Simulation summary

r2SCAN with HSE06 band edges predicts that Sb at a substitutional site in open-framework Si (Si24) in Cmcm (at (0, 0.24, 0.05), Wyckoff 8f, defect E_form minimized over allowed chemical potentials) (remark: further charges may be stable) has a formation energy with Fermi level in mid gap of 0.79 eV.

r2SCAN with HSE06 band edges predicts that Al on Ge's site in titanite-type CaGe2O5 in C2/c (site 4a at 0 0 0, in the growth that favours it most) (remark: further charges may be stable) has a formation energy with Fermi level in mid gap of 0.82 eV.

r2SCAN with HSE06 band edges gives a Nb-on-Ga antisite in monoclinic GaNbO4 in C2/m (growth conditions giving the lowest defect formation energy) (remark: further charges may be stable) a formation energy with Fermi level in mid gap of -1.98 eV.

r2SCAN+rVV10 with HSE06 band edges predicts that O replacing Te in α-Sb2Te3 (3a site, fractional coordinates 0, 0, 0, growth limit where the defect forms most readily) (remark: further charges may be stable) has a formation energy with Fermi level in mid gap of 1.33 eV.

r2SCAN with HSE06 band edges gives a Sc self-interstitial in monoclinic YSc5N6 in C2/m (growth conditions giving the lowest defect formation energy) (remark: further charges may be stable) a formation energy with Fermi level in mid gap of 3.56 eV.

r2SCAN with HSE06 band edges predicts that Ta replacing Ti in TiO2-II (growth conditions giving the lowest defect formation energy) (remark: further charges may be stable) has a formation energy with Fermi level in mid gap of -1.29 eV.

r2SCAN with HSE06 band edges predicts that Mg on Cu's site in CuNbO3 in C2/m (site 4i at 0.22 0 0.21, in the growth that favours it most) (remark: further charges may be stable) has a formation energy with Fermi level in mid gap of 1.24 eV.

r2SCAN with HSE06 band edges gives Nb replacing Ti in orthorhombic TiSn7O16 in Immm (growth conditions giving the lowest defect formation energy) (remark: further charges may be stable) a formation energy with Fermi level in mid gap of -1.21 eV.

r2SCAN with HSE06 band edges gives a Ba self-interstitial in orthorhombic Ba2VN3 in Cmce (growth conditions giving the lowest defect formation energy) (remark: further charges may be stable) a formation energy with Fermi level in mid gap of 1.79 eV.

r2SCAN with HSE06 band edges predicts that La replacing Ba in monoclinic LiBa2ReN4 in P21/m (2e site at (0.76, 0.25, 0.95), most favorable growth conditions for the defect) (remark: further charges may be stable) has a formation energy with Fermi level in mid gap of -0.84 eV.

r2SCAN with HSE06 band edges predicts that Cl replacing O in weberite-type Y3TaO7 in C2221 (Wyckoff 8c, x = 0.18, y = 0.37, z = 0.54, in the chemical potential limit that most favors the defect) (remark: further charges may be stable) has a formation energy with Fermi level in mid gap of 0.62 eV.

r2SCAN with HSE06 band edges predicts that W replacing vanadium in triclinic Ba3(VO)2(PO4)4 in P-1 (atomic chemical potentials pinned by the products of host decomposition) (remark: further charges may be stable) has a formation energy with Fermi level in mid gap of -0.50 eV.

r2SCAN+rVV10 with HSE06 band edges gives a Se-on-Ge antisite in rhombohedral Ge8Te7Se in R3m (3a site, fractional coordinates 0, 0, 0.5, growth limit where the defect forms most readily) a formation energy with Fermi level in mid gap of 1.04 eV.

r2SCAN+rVV10 with HSE06 band edges gives Sb replacing Bi in tetragonal BiF5 in I4/m (atomic chemical potentials pinned by the products of host decomposition) a formation energy with Fermi level in mid gap of 0.25 eV.

r2SCAN with HSE06 band edges gives Al replacing Sn in trigonal SrSnTeO6 in P312 (growth conditions giving the lowest defect formation energy) (remark: further charges may be stable) a formation energy with Fermi level in mid gap of 0.94 eV.

r2SCAN with HSE06 band edges predicts that Ti replacing Al in orthorhombic BaAl4O7 in Pmn21 (Wyckoff position 4b at (0.12, 0.68, 0.48), most favourable chemical potential limit for the defect) has a formation energy with Fermi level in mid gap of -0.67 eV.

r2SCAN with HSE06 band edges predicts that Mn on La's site in Ba2LaAg5S6 in C2/m (in the growth that favours it most) has a formation energy with Fermi level in mid gap of 0.47 eV.

r2SCAN with HSE06 band edges predicts that F on O's site in ilmenite-type LiNbO3 in R-3 (in the growth that favours it most) has a formation energy with Fermi level in mid gap of -0.51 eV.

r2SCAN with HSE06 band edges predicts that Mn on Sb's site in NaBa4Sb3O12 in Im-3m (in the growth that favours it most) has a formation energy with Fermi level in mid gap of 1.45 eV.

r2SCAN with HSE06 band edges predicts that Ta on Nb's site in Nb2O2(SO4)3 in Pna21 (site 4a at 0.06 0.12 0, in the growth that favours it most) has a formation energy with Fermi level in mid gap of -0.04 eV.

r2SCAN with HSE06 band edges predicts that K replacing Ba in tetragonal BaSm2PtO5 in P4/mbm (growth conditions giving the lowest defect formation energy) (remark: further charges may be stable) has a formation energy with Fermi level in mid gap of -0.72 eV.

r2SCAN with HSE06 band edges predicts that N replacing O in triclinic Hf7ZrO16 in P1 (1a site, fractional coordinates 0.68, 0.43, 0.3, growth limit where the defect forms most readily) (remark: further charges may be stable) has a formation energy with Fermi level in mid gap of 1.13 eV.

r2SCAN with HSE06 band edges gives Ta replacing W in monoclinic Rb2WO4 in C2/m (growth conditions giving the lowest defect formation energy) (remark: further charges may be stable) a formation energy with Fermi level in mid gap of 0.85 eV.

r2SCAN with HSE06 band edges gives S replacing N in monoclinic Sr2VN3 in C2/c (at (0.22, 0.34, 0.37), Wyckoff 8f, defect E_form minimized over allowed chemical potentials) (remark: further charges may be stable) a formation energy with Fermi level in mid gap of 1.13 eV.

r2SCAN with HSE06 band edges gives Mg replacing Ga in rhombohedral perovskite LaGaO3 (growth conditions giving the lowest defect formation energy) a formation energy with Fermi level in mid gap of -0.56 eV.

r2SCAN with HSE06 band edges gives Nb on Zr's site in Ag2Zr(SeO3)2F2 in Cmce (in equilibrium with the phases into which the crystal would decompose) (remark: further charges may be stable) a formation energy with Fermi level in mid gap of 1.26 eV.

r2SCAN with HSE06 band edges gives Cl replacing O in monoclinic Ba2WO3F4 in Cc (4a site, fractional coordinates 0.06, 0.41, 0.18, growth limit where the defect forms most readily) a formation energy with Fermi level in mid gap of 0.09 eV.

r2SCAN with HSE06 band edges gives a Ba self-interstitial in Ruddlesden–Popper Ba3Zr2O7 (growth conditions giving the lowest defect formation energy) (remark: further charges may be stable) a formation energy with Fermi level in mid gap of 0.64 eV.

r2SCAN+rVV10 with HSE06 band edges gives Nb replacing W in tetragonal WOF4 in I4 (growth conditions giving the lowest defect formation energy) (remark: further charges may be stable) a formation energy with Fermi level in mid gap of 2.01 eV.

r2SCAN with HSE06 band edges gives O replacing F in monoclinic ZnAsF5 in C2/c (at (0.22, 0.42, 0.46), Wyckoff 8f, defect E_form minimized over allowed chemical potentials) a formation energy with Fermi level in mid gap of 0.10 eV.

r2SCAN with HSE06 band edges gives W on Tc's site in scheelite-type KTcO4 in I41/a (in the growth that favours it most) (remark: further charges may be stable) a formation energy with Fermi level in mid gap of 1.62 eV.

r2SCAN with HSE06 band edges predicts that C replacing O in orthorhombic Ba2Nb2O7 in Cmc21 (4a site, fractional coordinates 0, 0.4, 0.28, growth limit where the defect forms most readily) (remark: further charges may be stable) has a formation energy with Fermi level in mid gap of 2.60 eV.